DFT results

Task: estimate the PET-OMAD-S (machine-learned potential) result for monoclinic Ir2RhTe3S6 [No. 12] (remark: doubtful: the cell and its end members may not have kept one structure).
Answer: alloy formation enthalpy from the R-3m parent compounds RhTeS2 and IrTeS2 -2.327 meV/atom

Q: What does r2SCAN give for monoclinic PtPdTl [No. 12] (remark: without LO-TO splitting)?
A: The highest phonon wavenumber at q = 0 (without LO–TO splitting) is 161 1/cm.